Calculated properties

Compound & Space group & System & Method & Remark & Result \\
\hline
LiSr4Fe3O12 & Im-3m & neutral O vacancy (next to 1 Fe), 40-atom cell & HSE12s & doubtful & net spin moment of the cell 21.28 μB \\
HfS$_3$ & P2$_1$/m, #11 & iridium dopant on a hafnium site, doped with 25% iridium & r²SCAN+rVV10 & - & net spin moment of the cell 1 μB; largest spin moment on one atom 0.426 μB \\
PbBiVO$_5$ & P$\bar{1}$, #2 & neutral bismuth vacancy, supercell of 32 atoms & r²SCAN & - & net spin moment of the cell 1 μB; largest spin moment on one atom 0.222 μB \\
M'-type GdTaO$_4$ & - & chromium dopant on a tantalum site, sublattice concentration 1/4 & r²SCAN & - & net spin moment of the cell 29 μB; largest spin moment on one atom 6.758 μB \\
21R-SiC & - & bismuth dopant on a silicon site (site 2 of 7), doped with 14.3% bismuth & r²SCAN+D4 & - & net spin moment of the cell 1 μB; largest spin moment on one atom 0.481 μB \\
pseudolyonsite (Cu$_3$V$_2$O$_8$) & - & fluorine dopant on an oxygen site (site 1 of 4), sublattice concentration 1/16 & SOGGA11 & not the ground state; doubtful: the moment doesn't fit the electron count, so bands are partly filled on this k-mesh & net spin moment of the cell 4.388 μB; largest spin moment on one atom 0.581 μB \\
epsilon-InSe & - & chromium dopant on an indium site (site 1 of 2), doped with 25% chromium & BEEF-vdW & doubtful: the moment doesn't fit the electron count, so bands are partly filled on this k-mesh & net spin moment of the cell 3.444 μB; largest spin moment on one atom 3.367 μB \\
Ag$_2$RuBr$_6$ & - & neutral ruthenium vacancy in a sheet, supercell of 36 atoms & r²SCAN & doubtful & net spin moment of the cell 10 μB \\
ilmenite-type ZnGeO$_3$ & R$\bar{3}$, #148 & nickel dopant on a zinc site, sublattice concentration 1/8 & r²SCAN & - & net spin moment of the cell 2 μB; largest spin moment on one atom 1.690 μB \\
chalcostibite CuSbS$_2$ & - & titanium dopant on a copper site, doped with 25% titanium & r²SCAN & doubtful & net spin moment of the cell 0.425 μB; largest spin moment on one atom 0.300 μB \\
orthorhombic LaTaO$_4$ & - & rhodium dopant on a tantalum site, doped with 25% rhodium & AM05 & - & net spin moment of the cell 1.999 μB; largest spin moment on one atom 0.958 μB \\
Ga$_5$Al$_2$Sb$_7$ & R3m, #160 & neutral gallium vacancy (site 4 of 5), supercell of 42 atoms & GGA-PBEsol & doubtful: it relaxed to a cell whose proportions differ from the given one's by over 8% & net spin moment of the cell 0.951 μB; largest spin moment on one atom 0.092 μB \\